the transition state of the gas-phase abstraction Rh(Me-amd)(CO)2 + O → Rh(CH3NC(CH3)NCH2)(CO)2 + OH, triplet path; Me-amd: N,N'-dimethylacetamidinate; ωB97X-D3(BJ); C-H distance (breaking bond): 1.29 Å; C-H Mayer bond order (breaking bond): 0.60; O-H distance (forming bond): 1.26 Å; O-H Mayer bond order (forming bond): 0.42
amorphous In-Ga-Zn oxide (In:Ga:Zn = 5:1:3), In atom (bonded to 5 O; 2.22 Å from the defect) at an O vacancy holding one H (charge +1; as H on metal; the missing O was bonded to 2 In and 2 Zn; nearest metals Zn at 1.9 Å, Zn at 2.0 Å, In at 2.2 Å, In at 2.4 Å and Ga at 3.3 Å); HSE06 on r²SCAN geometries (remark: such values missed their lab check, which had only other elements; a learned potential made the glass); quadrupole coupling C_Q of ¹¹⁵In: -216 MHz